DFT results

Task: estimate the HSE06 result for a slab cut parallel to the (010) plane of silicon(IV) sulfide (SiS$_{2}$) (about 12 Å thick, with O for the outermost S).
Answer: E$_{vac}$ − E$_{CBM}$ 3.51 eV

Task: estimate the HSE12+SOC result for the (11-20) surface plane of Ba$_{2}$PI (R-3m) (9.4 Å film).
Answer: E$_{vac}$ − E$_{CBM}$ 1.44 eV

Task: estimate the optB88-vdW result for a two-dimensional (2D) nanosheet of PtSn$_{2}$Se$_{6}$ (P-31m) (2 layers).
Answer: E$_{vac}$ − E$_{CBM}$ 4.84 eV

Q: What does r²SCAN give for the (010) surface of GaAl3N2P2 (Cm) (8.6 Å film)?
A: The E$_{vac}$ − E$_{CBM}$ is 3.67 eV.

Q: What does r²SCAN give for the (100) surface plane of PdYAs (Pnma) (3.5 Å film)?
A: The E$_{vac}$ − E$_{CBM}$ is 2.27 eV.

Q: What does HSE12 give for the (11-20) surface of Cd4HgS2Se3 (R3m) (4.2 Å film)?
A: The E$_{vac}$ − E$_{CBM}$ is 3.52 eV.

Q: What does PBEsol give for the (001) surface plane of Ba$_{3}$Si$_{2}$As$_{4}$ (C2/c) (12.9 Å film)?
A: The E$_{vac}$ − E$_{CBM}$ is 3.11 eV.

Task: estimate the HSE06 result for the (010) surface plane of SrN$_{6}$ (Fddd) (14.4 Å film).
Answer: E$_{vac}$ − E$_{CBM}$ 1.63 eV

Task: estimate the r²SCAN result for a two-dimensional (2D) nanosheet of MoSTe.
Answer: E$_{vac}$ − E$_{CBM}$ 4.10 eV

Task: estimate the PBEsol result for the (11-20) surface plane of delafossite copper(I) aluminate (R-3m) (10.0 Å film).
Answer: E$_{vac}$ − E$_{CBM}$ 3.04 eV

Q: What does HSE06 give for the (101) surface of BaAl2Te4 (P4/nbm) (10.5 Å film) (remark: doubtful: the cells may differ in a second way, such as a distortion that only some of them made, so their differences needn't come from the stated change)?
A: The E$_{vac}$ − E$_{CBM}$ is 3.34 eV.

Task: estimate the HSEsol result for the (010) surface plane of BiScSe$_{3}$ (P2$_{1}$/m) (3.9 Å film).
Answer: E$_{vac}$ − E$_{CBM}$ 3.83 eV

Task: estimate the TASK result for the (11-20) surface plane of GaSrSiH (P3m1) (8.3 Å film).
Answer: E$_{vac}$ − E$_{CBM}$ 2.85 eV

Q: What does PBEsol give for the (11-20) surface plane of titanium(II) selenide (TiSe) (P-6m2) (6.7 Å film)?
A: The E$_{vac}$ − E$_{CBM}$ is 3.85 eV.

Q: What does HSE06+D3 give for a sheet of ZrSn2SSe5 (Cm) (2 layers) (remark: doubtful)?
A: The E$_{vac}$ − E$_{CBM}$ is 5.41 eV.

Q: What does r²SCAN give for the (110) surface of KLiO (Cmce) (12.8 Å film)?
A: The E$_{vac}$ − E$_{CBM}$ is 0.80 eV.

Q: What does PBEsol give for the (11-20) surface of LiGeBiTe3 (P3m1) (6.4 Å film)?
A: The E$_{vac}$ − E$_{CBM}$ is 4.19 eV.

Q: What does WC give for a slab cut parallel to the (010) plane of Mg$_{2}$BN$_{2}$Br (about 10 Å thick)?
A: The E$_{vac}$ − E$_{CBM}$ is 2.70 eV.

Q: What does HSE06 give for the (010) surface plane of Sn$_{2}$BaTe$_{3}$ (P-1) (20.9 Å film)?
A: The E$_{vac}$ − E$_{CBM}$ is 4.56 eV.

Q: What does r²SCAN give for the (010) surface of MgZn3S4 (Cm) (7.7 Å film)?
A: The E$_{vac}$ − E$_{CBM}$ is 3.13 eV.

Task: estimate the LDA result for a slab cut parallel to the (001) plane of MgBaS$_{2}$ (about 9 Å thick (on the ordered crystal's own axes), with Ca for the outermost Ba).
Answer: E$_{vac}$ − E$_{CBM}$ 3.27 eV

Q: What does r2SCAN+rVV10 give for the (100) surface plane of Cd$_{5}$S$_{2}$Se$_{3}$ (C2) (4.7 Å film)?
A: The E$_{vac}$ − E$_{CBM}$ is 4.50 eV.

Task: estimate the HSE06 result for a two-dimensional (2D) nanosheet of cobaltic chloride (CoCl$_{3}$).
Answer: E$_{vac}$ − E$_{CBM}$ 4.80 eV

Q: What does HSEsol give for the (11-20) surface plane of BaLiP (P6$_{3}$/mmc) (11.2 Å film)?
A: The E$_{vac}$ − E$_{CBM}$ is 2.09 eV.